amorphous SiO2 with 4.1 OH per nm², (1-ethyl-1,4-cyclohexadiene)(ethylbenzene)ruthenium adsorbed on a full inhibitor layer of trimethoxy(propyl)silane (bound by Si(nPr)(OMe)3 + H* → SiC5H13O2* + CH4O; 2.8 per nm²), 1.45 nm² cell by HSE06-D3(BJ)//r2SCAN+rVV10 (remark: not checked against measurements; crowded by its periodic images; one patch of a glass that a learned potential made; the slab has a lower form) => adsorption energy of the intact molecule, negative when bound -0.67 eV